Task: estimate the DD-PBE0 on HSE06 geometries result for a N-for-O substitution (N_{O}) in ordered Hf0.5Zr0.5O2 in Pc (polar orthorhombic phase, Hf and Zr in alternate (001) planes, charge 0, spin 1/2, on the O site with 2 Hf and 1 Zr at a mean 2.11 Å, about C1 symmetry, nucleus: Zr with 6 O at 2.04 to 2.29 Å and 1 N at 2.20 Å, 2.2 Å from the atom with the most spin) (remark: this charge is never the stable one; the isotropic part lacks core polarization).
Answer: ⁹¹Zr anisotropic hyperfine coupling constant b (A∥ = a + 2b) -0.66 MHz

Q: What does RPBE give for the jump of one host Si atom into a neighboring Si vacancy in TaSi2 in P6222 (2.83 Å jump with fractional vector 0.32, -0.37, 0) (remark: not checked against measurements)?
A: The migration barrier is 0.47 eV.

Q: What does HSE06 give for an interstitial Fe atom (Fe_{i}) in 4H-silicon carbide in P6_3mc (total magnetic moment 3 μB for q = +1 and 2 μB for q = 0, metastable configuration at q = 0) (remark: such values missed their lab check)?
A: The photoluminescence linewidth at 0 K for recombination of a conduction-band electron with the defect in charge state +1 is 0.33 eV and the emission bandwidth at 0 K for hole capture by a center of charge 0 is 0.40 eV.

Task: estimate the binary-encounter-Bethe (BEB) theory on Hartree-Fock orbitals with an ωB97M-V threshold result for gaseous GaMe3(AsH3) (name: (arsine)trimethylgallium) (remark: not checked against measurements).
Answer: total electron ionization cross section at 70 eV 17.6 Å², total electron ionization cross section at 100 eV 16.8 Å², total electron ionization cross section at 200 eV 13.1 Å², total electron ionization cross section at 500 eV 7.70 Å² and total electron ionization cross section at 1000 eV 4.71 Å²